Compound	Space group	System	Theory	Specific surface energy [J/m²]
Mg₃BeGa₅	#150	(101̄2)-oriented surface	r²SCAN	0.97
Sr₄Mg₂WTeO₁₂	#2	(111̄)-oriented surface	r²SCAN+rVV10	1.57